First-principles data

Calculations on the reaction MoF6* → MoF5* + F* on Si-terminated Mo3Si(110) precovered with 14.8 F per nm² (1.35 nm² cell) with rev-vdW-DF2 (remark: this method missed its lab check on clean surfaces' barriers; the surface itself rearranges; the layer has a lower arrangement that the search missed; the saddle has no imaginary mode on a rigid slab; the layer rearranges into a higher form than its reference, and a lower one may exist; may include a further rebuilding of the surface) yield a forward activation barrier from the adsorbed reactant of 0.57 eV.

With rev-vdW-DF2, we obtain for the reaction Ti(N(CH3)2)Cl2* → Ti(N(CH3)2)Cl* + Cl* on Si/Ti-terminated C54-TiSi2(131) (axes a < b < c) (remark: this method missed its lab check) a forward activation barrier from the adsorbed reactant of 0.87 eV.

Calculations on the reaction SiH3N(CH3)2* → N(CH3)2* + SiH3* on Ru/Si-terminated CsCl-type RuSi(110) precovered with 2.1 tmm per nm² (0.97 nm² cell, tmm: trimethylenemethane) with RPBE//rev-vdW-DF2 (remark: an adsorbed state may be short-lived; it may split as it lands; the layer rearranges into a higher form than its reference, and a lower one may exist; only an estimate, as no saddle converged) yield a forward activation barrier from the adsorbed reactant of 2.06 eV.

With optB88-vdW//rev-vdW-DF2, we obtain for Si3H8* scission to SiH3SiHSiH3* + H* on Si-terminated CoSi2 (111) precovered by 4.0 C5H5 (Cp) nm⁻² (1.49 nm² surface supercell) (remark: the same calculation in rev-vdW-DF2 missed its lab check on clean surfaces' barriers; the layer has a lower arrangement that the search missed; the barrier may be too high, as the path starts above the reactants' lowest state) a forward activation barrier from the adsorbed reactant of 1.45 eV and a TS energy vs. gas-phase reactant of 0.72 eV.

Calculations on the decomposition of surface-bound N2H4 to surface-bound NH2NH and hydrogen adatom on Ir(100) with optB88-vdW//rev-vdW-DF2 (remark: the same calculation in rev-vdW-DF2 missed its lab check) yield a forward activation barrier from the adsorbed reactant of 0.69 eV and a TS energy vs. gas-phase reactant of -1.21 eV.

With optB88-vdW//rev-vdW-DF2, we obtain for Mo(acac)3* -> Mo(acac)2* + acac* on Mo(110), CH3 precoverage 4.6 per nm² (1.75 nm² cell, acac: acetylacetonate) (remark: the same calculation in rev-vdW-DF2 missed its lab check on clean surfaces' barriers) a forward activation barrier from the adsorbed reactant of 1.44 eV.

Calculations on the elementary step Co(CH2CHCH2)(CO)3* + * → Co(CO)3* + CH2CHCH2* on Co(0001) with rev-vdW-DF2 (remark: this method missed its lab check; a ligand is bound by another atom than usual; it probably has a faster way to split) yield a forward activation barrier from the adsorbed reactant of 0.27 eV.

With r2SCAN+rVV10//rev-vdW-DF2, we obtain for the decomposition of surface-bound CH2CCH2 to surface-bound CH2CCH and hydrogen adatom on Pt(111) (remark: the same calculation in rev-vdW-DF2 missed its lab check) a forward activation barrier from the adsorbed reactant of 0.74 eV and a TS energy vs. gas-phase reactant of -2.12 eV.

With rev-vdW-DF2, we obtain for the reaction Ti(CH3CH(CH3)O)4* → TiO(CH3CH(CH3)O)3* + CH3CHCH3* on N/Ti-terminated TiN(100) (remark: this method missed its lab check) a forward activation barrier from the adsorbed reactant of 1.17 eV and a TS energy vs. gas-phase reactant of -2.74 eV.

With RPBE//rev-vdW-DF2, we obtain for the reaction HCOOH* → HCO* + OH* on Ru(0001) precovered with 1.9 (MeCp) per nm² (1.59 nm² surface supercell) a forward activation barrier from the adsorbed reactant of 0.52 eV.

Calculations on the reaction Ti(N(CH3)2)Cl2* → Ti(N(CH3)2)Cl* + Cl* on Si/Ti-terminated Ti5Si3(0001) with RPBE//rev-vdW-DF2 (remark: the program warned about an electronic state) yield a forward activation barrier from the adsorbed reactant of 0.53 eV.

Calculations on the reaction CH3CHCH* → CH3CCH* + H* on Rh(100) with r2SCAN+rVV10//rev-vdW-DF2 (remark: the same calculation in rev-vdW-DF2 missed its lab check) yield a forward activation barrier from the adsorbed reactant of 0.06 eV.

With RPBE//rev-vdW-DF2, we obtain for the elementary step Si2Cl6* → 2 SiCl3* on a NiSi2(111) slab with Si termination and 5.2 CH2CHCH2/nm² precoverage (1.15 nm² surface supercell) (remark: the surface itself rearranges; the layer has a lower arrangement that the search missed; the barrier may be too high, as the path starts above the reactants' lowest state; the layer rearranges into a higher form than its reference, and a lower one may exist; the search may have missed a lower arrangement of the layer; the barrier may be too low, as DFT didn't follow the whole path; the reactant is unbound in this method, so this means little) a forward activation barrier from the adsorbed reactant of 8.47 eV.

With r2SCAN+rVV10//rev-vdW-DF2, we obtain for the reaction ZrCpCl2* → ZrCl2* + (Cp)* on Al-terminated D023-ZrAl3(110) (remark: the same calculation in rev-vdW-DF2 missed its lab check; only an estimate, as no saddle converged) a forward activation barrier from the adsorbed reactant of 1.83 eV.

With rev-vdW-DF2, we obtain for the elementary step TaBr5* → TaBr4* + Br* on the Si termination of TaSi2(10-12) at 6.5 nm⁻² I precoverage (1.53 nm² surface supercell) (remark: this method missed its lab check on clean surfaces' barriers; the surface itself rearranges; an adsorbed state may be short-lived; the layer rearranges into a higher form than its reference, and a lower one may exist; the search may have missed a lower arrangement of the layer; only an estimate, as no saddle converged) a forward activation barrier from the adsorbed reactant of 1.58 eV.

Calculations on the reaction Al(acac)I* → Al(acac)* + I* on Al-terminated Ni2Al3(10-11) (acac: acetylacetonate) with optB88-vdW//rev-vdW-DF2 (remark: the same calculation in rev-vdW-DF2 missed its lab check; the saddle is mainly another motion than the bond's breaking) yield a forward activation barrier from the adsorbed reactant of 0.56 eV.

Calculations on the reaction Ni(CO)4* → Ni(CO)3* + CO* on Ni-terminated δ-Ni2Si(100) (axes b < a < c) precovered with 7.6 H per nm² (1.05 nm² cell) with r2SCAN+rVV10//rev-vdW-DF2 (remark: the same calculation in rev-vdW-DF2 missed its lab check on clean surfaces' barriers; the layer rearranges into a higher form than its reference, and a lower one may exist; an adsorbed state may be short-lived; it may split as it lands; the barrier may be too high, as the path starts above the reactants' lowest state) yield a forward activation barrier from the adsorbed reactant of 0.45 eV.

With RPBE//rev-vdW-DF2, we obtain for the reaction Ru(acac)2(CO)2* → Ru(acac)2(CO)* + CO* on Al-terminated RuAl(100) precovered with 11.2 H per nm² (1.61 nm² cell, acac: acetylacetonate) a forward activation barrier from the adsorbed reactant of 1.09 eV.

Calculations on the AlH(CH3)2* → Al(CH3)2* + H* step on an Al3Sc(111) slab with Al/Sc termination and 2.5 acac per nm² already adsorbed (2.03 nm² cell, acac: acetylacetonate) with r2SCAN+rVV10//rev-vdW-DF2 (remark: the same calculation in rev-vdW-DF2 missed its lab check on clean surfaces' barriers; the layer rearranges into a higher form than its reference, and a lower one may exist) yield a forward activation barrier from the adsorbed reactant of 0.22 eV, an ETS − E(separately adsorbed products) of 1.04 eV and a TS energy vs. gas-phase reactant of -1.04 eV.

Calculations on the reaction Hf(N(CH3)2)3(NH3)* → Hf(N(CH3)2)2(NH3)* + N(CH3)2* on Hf/N-terminated HfN(100) with RPBE//rev-vdW-DF2 yield a forward activation barrier from the adsorbed reactant of 0.51 eV.

Calculations on RhCl3* → RhCl2* + Cl* on the Si-terminated MnP-type RhSi(011) surface (b < a < c setting) with 12.6 Si nm⁻² preadsorbed (1.58 nm² surface supercell) with r2SCAN+rVV10//rev-vdW-DF2 (remark: the same calculation in rev-vdW-DF2 missed its lab check on clean surfaces' barriers; the surface itself rearranges; the layer rearranges into a higher form than its reference, and a lower one may exist; it may split as it lands; the search may have missed a lower arrangement of the layer; only an estimate, as no saddle converged) yield a forward activation barrier from the adsorbed reactant of 0.40 eV.

With rev-vdW-DF2, we obtain for the splitting of surface-bound SiH4 into surface-bound SiH3 and H on the Co/Si-terminated (100) face of CoSi already carrying 3.4 CO adsorbates per square nanometer (1.17 nm² surface supercell) (remark: this method missed its lab check on clean surfaces' barriers; it may split as it lands) a forward activation barrier from the adsorbed reactant of 0.22 eV.

Calculations on the splitting of surface-bound NH3 into surface-bound NH2 and H on the Al/Co-terminated (110) face of CoAl already carrying 6.6 Al(CH3) adsorbates per square nanometer (0.91 nm² surface supercell) with r2SCAN+rVV10//rev-vdW-DF2 (remark: the same calculation in rev-vdW-DF2 missed its lab check on clean surfaces' barriers; the layer rearranges into a higher form than its reference, and a lower one may exist; the slab's lower magnetic state isn't used) yield a forward activation barrier from the adsorbed reactant of 0.93 eV, an ETS − E(separately adsorbed products) of 1.24 eV, a TS energy vs. gas-phase reactant of 0.48 eV and a TS energy shift, covered minus clean surface, gas-referenced of 0.65 eV.

Calculations on H loss from cyclo[CH(O)CHCHCHCHCH]* to the surface, giving cyclo[CCHCH(O)CHCHCH]* + H*, on W(110) with r2SCAN+rVV10//rev-vdW-DF2 (remark: the same calculation in rev-vdW-DF2 missed its lab check) yield a forward activation barrier from the adsorbed reactant of 0.64 eV.